Simulation summary

1. amorphous oxide of Ga and Zn in the atomic ratio 2:1, Ga atom (bonded to 4 O; 2.26 Å from the defect) at an O vacancy holding two H (charge 0; as two H on metals; the missing O was bonded to 2 Ga and 1 Zn; nearest metals Ga at 2.0 Å, Zn at 2.0 Å, Ga at 2.3 Å, Ga at 3.2 Å and Ga at 3.2 Å): LAK on r2SCAN geometries (remark: such values missed their lab check; a learned potential made the glass) ⁷¹Ga quadrupole coupling constant (C_Q) 31.7 MHz
2. amorphous In-Ga-Zn-O (In:Ga:Zn = 1:4:1), Ga atom (bonded to 5 O; 3.75 Å from the defect) at an O vacancy (charge 0; the missing O was bonded to 2 Ga and 1 Zn; nearest metals Zn at 1.3 Å, Ga at 1.5 Å, Ga at 2.9 Å, Ga at 3.2 Å and Ga at 3.3 Å): LAK on r2SCAN geometries (remark: such values missed their lab check; a learned potential made the glass) ⁷¹Ga quadrupole coupling constant (C_Q) 11.1 MHz
3. amorphous oxide of Ga and Zn in the atomic ratio 5:1, Ga atom (neighbours O at 1.85, 1.85, 1.86 and 1.92 Å; nearest metal Ga at 2.81 Å; 1.89 Å from the defect) at an O vacancy (charge +2; the missing O was bonded to 3 Ga; nearest metals Ga at 1.9 Å, Ga at 2.6 Å, Ga at 2.8 Å, Ga at 3.0 Å and Ga at 3.0 Å): HSE06 on r2SCAN geometries (remark: such values missed their lab check; a learned potential made the glass; includes a lasting rearrangement of the glass) ⁷¹Ga quadrupole coupling constant (C_Q) 24.2 MHz, electric field gradient asymmetry parameter 0.70
4. amorphous oxide of In and Ga in the atomic ratio 1:2, Ga atom (bonded to 4 O; 3.88 Å from the defect) at an O vacancy (charge 0; the missing O was bonded to 3 Ga; nearest metals Ga at 1.5 Å, In at 2.2 Å, Ga at 2.8 Å, Ga at 2.9 Å and Ga at 3.4 Å): r²SCAN (remark: such values missed their lab check; a learned potential made the glass) ⁷¹Ga quadrupole coupling constant (C_Q) 23.2 MHz, electric field gradient asymmetry parameter 0.76
5. amorphous oxide of In and Ga in the atomic ratio 2:1, Ga atom (bonded to 4 O at 1.82 to 1.92 Å), quenched structure 7, no defects: HSE06 on r2SCAN geometries (remark: such values missed their lab check; a learned potential made the glass) ⁷¹Ga quadrupole coupling constant (C_Q) 23.1 MHz
6. amorphous oxide of In and Ga in the atomic ratio 1:5, Ga atom (with a share of the trapped electrons; neighbours O at 1.93, 1.94 and 2.00 Å; nearest metal Ga at 2.41 Å; 2.58 Å from the defect) at interstitial H (charge -1; as a hydroxyl; nearest metals Ga at 2.3 Å, Ga at 2.5 Å, Ga at 2.6 Å, Ga at 2.7 Å and Ga at 2.9 Å): LAK on r2SCAN geometries (remark: such values missed their lab check; a learned potential made the glass; metals trap two of the electrons, and in HSE06 such forms are almost never as stable as charge +1; includes a lasting rearrangement of the glass) ⁷¹Ga quadrupole coupling constant (C_Q) -29.1 MHz, electric field gradient asymmetry parameter 0.28
7. amorphous Ga2O3, Ga atom (bonded to 5 O at 1.89 to 2.02 Å), defect-free, quenched sample 6: HSE06 on r2SCAN geometries (remark: such values missed their lab check; a learned potential made the glass) ⁷¹Ga quadrupole coupling constant (C_Q) -17.8 MHz